Simulation summary

| Formula | Space group | System | Theory | Result |
|---|---|---|---|---|
| TaWMo2Si8 | No. 35 | (010) slab, 11.8 Å film | PBEsol | average nearest-neighbor distance ⟨d_NN⟩ 2.543 Å; extent of the slab's atomic coordinates along the surface normal 10.44 Å; shortest interatomic distance 2.484 Å |
| PtNiGe2 | No. 26 | (010) slab, 17.8 Å film | LDA | average nearest-neighbor distance ⟨d_NN⟩ 2.368 Å; extent of the slab's atomic coordinates along the surface normal 16.30 Å; shortest interatomic distance 2.337 Å |
| TlSe | I4/mcm | (101) surface, 7.8 Å film | LDA | average nearest-neighbor distance ⟨d_NN⟩ 2.721 Å; extent of the slab's atomic coordinates along the surface normal 5.795 Å; shortest interatomic distance 2.483 Å |
| zinc-blende BP | F-43m | (110) surface, 6.4 Å film | PBEsol | average nearest-neighbor distance ⟨d_NN⟩ 1.909 Å; extent of the slab's atomic coordinates along the surface normal 5.081 Å; shortest interatomic distance 1.888 Å |
| sodium carbide | No. 142 | (110) slab, 11.8 Å film | PBEsol | average nearest-neighbor distance ⟨d_NN⟩ 1.899 Å; extent of the slab's atomic coordinates along the surface normal 10.44 Å; shortest interatomic distance 1.261 Å |
| Ta2NbC3 | No. 139 | (110) slab, 4.5 Å film | PBE | average nearest-neighbor distance ⟨d_NN⟩ 2.149 Å; extent of the slab's atomic coordinates along the surface normal 2.319 Å; shortest interatomic distance 2.137 Å |
| Bi3SbSeTe5 | No. 8 | two-dimensional (2D) nanosheet, 2 layers | PBE+D3(BJ) | average nearest-neighbor distance ⟨d_NN⟩ 3.001 Å; out-of-plane distance between the outermost atoms 17.71 Å; average interlayer spacing 10.10 Å |
| TiVSi4 | No. 38 | (010) slab, 3.5 Å film | PBE | average nearest-neighbor distance ⟨d_NN⟩ 2.449 Å; extent of the slab's atomic coordinates along the surface normal 2.986 Å; shortest interatomic distance 2.367 Å |
| rutile titanium dioxide | - | (100) slab, 11.5 Å film | PBEsol | average nearest-neighbor distance ⟨d_NN⟩ 1.874 Å; extent of the slab's atomic coordinates along the surface normal 11.09 Å; shortest interatomic distance 1.835 Å |
| Mg4ZnO5 | No. 12 | (100) slab, 8.6 Å film | PBEsol | average nearest-neighbor distance ⟨d_NN⟩ 1.963 Å; extent of the slab's atomic coordinates along the surface normal 7.683 Å; shortest interatomic distance 1.871 Å |
| HZO | No. 7 | (010) slab, 5.0 Å film | PBEsol | average nearest-neighbor distance ⟨d_NN⟩ 1.995 Å; extent of the slab's atomic coordinates along the surface normal 4.179 Å; shortest interatomic distance 1.947 Å |
| AgCuSn | - | (001) film, about 13 Å thick, with Sb for the outermost Sn | PBEsol | average nearest-neighbor distance ⟨d_NN⟩ 2.689 Å; out-of-plane distance between the outermost atoms 11.23 Å; substituent–host NN distance in the slab 2.850 Å |